DFT results

reconstructed a-SiO2 surface with OH, further modified with 2.8 HCl per nm², recoil ejection of Cl from the surface, kick along the outward normal to the Cl atom, which has no covalent bonds to the surface and lies 0.25 Å below the highest atom, 1.45 nm² cell at 0 K, one trajectory after a recoil of 1.915 eV, the departing fragment being the kicked atoms with any ligands that hung on them, less any that have broken away / r2SCAN molecular dynamics (remark: may be off, as the trajectory didn't conserve energy well; a learned potential made the glass) / kinetic energy of the leaving fragment in the normal direction, t = 185.8 fs 0.27 eV / kinetic energy of the leaving fragment in the normal direction, t = 233.8 fs 0.15 eV
fluorinated α-Al2O3(0001), with 15.3 bridging F per nm², then modified (O replaced by 2 F: 4.4 per nm²), recoil ejection of AlF from the surface, kick along the outward normal to the group AlF as a whole with ligands that it shared with its neighbours, which has 5 Al-F and 1 F-Al bonds to the surface and whose Al lies 1.17 Å below the highest atom, 1.37 nm² cell at 0 K, one trajectory after a recoil of 10.09 eV, the departing fragment being the kicked atoms with any ligands that hung on them, less any that have broken away / r2SCAN molecular dynamics / kinetic energy of the leaving fragment in the normal direction, t = 8.42 fs 8.01 eV / kinetic energy of the leaving fragment in the normal direction, t = 18.11 fs 5.46 eV / kinetic energy of the leaving fragment in the normal direction, t = 28.96 fs 3.75 eV / kinetic energy of the leaving fragment in the normal direction, t = 44.21 fs 2.08 eV / kinetic energy of the leaving fragment in the normal direction, t = 62.19 fs 1.86 eV / kinetic energy of the leaving fragment in the normal direction, t = 80.76 fs 1.08 eV
hydrogen-terminated silicon (100)-(2×1) with singly capped dimer atoms and 0.8 × 10¹⁴ cm⁻² of bromine in place of hydrogen, recoil ejection of SiBr from the surface, kick along the outward normal to the group SiBr as a whole, which has 3 Si-Si bonds to the surface and whose Si lies 2.08 Å below the highest atom, 1.18 nm² cell at 0 K, one trajectory after a recoil of 19.06 eV, the departing fragment being the kicked atoms with any ligands that hung on them, less any that have broken away / r2SCAN molecular dynamics / kinetic energy of the leaving fragment in the normal direction, t = 72.03 fs 9.58 eV / kinetic energy of the leaving fragment in the normal direction, t = 85.81 fs 8.73 eV / kinetic energy of the leaving fragment in the normal direction, t = 98.13 fs 8.15 eV